Simulation summary

At the r²SCAN level, cubic perovskite PbSnO3 (Pm-3m) shows a mean electron effective mass of 0.27 m_e. According to TPSS, ZrSc$_2$PbO$_6$ (R32) has a volume of 12.9 Å³/atom. According to HSE06@PBE, Al$_3$Ga$_2$Sb$_2$As$_3$ (Cm) has a calculated band gap of 1.47 eV. According to SevenNet-0 (machine-learned potential), In$_2$CuCo$_3$ (P$\bar{6}$m2) (at 12 GPa) has a volume of 13.2 Å³/atom. According to PBE0, wurtzite InSb (remark: doubtful: the run may have ended in a false, metastable or unconverged electronic or spin state) has a calculated band gap of 0.36 eV. Experimentally, InSb (F-43m) has a band gap of 0.17 eV (298 K, direct). At the MACE-MPA-0 (machine-learned potential) level, Au$_2$NiPt (P2/m) shows a shear modulus (Hill average) of 42.50 GPa, a Young's modulus (Hill average) of 117.8 GPa, a Poisson's ratio (Hill average) of 0.386, a longitudinal speed of sound in a polycrystal of 3.663 km/s, a transverse speed of sound in a polycrystal of 1.579 km/s and an elastic Debye temperature of 211.8 K. According to LDA, SnIn$_7$Ag$_4$ (P$\bar{4}$3m) has a lowest optical phonon at the zone centre (negative if imaginary) of 50.86 cm⁻¹. At the r²SCAN+D3(BJ) level, ordered HgCl$_{0.5}$I$_{0.5}$ (I4mm) (+3% uniaxial strain along [110], other dimensions held) shows an energy relative to the unstrained cell of 2.314 meV/atom and a uniaxial stress, positive in tension of 0.801 GPa.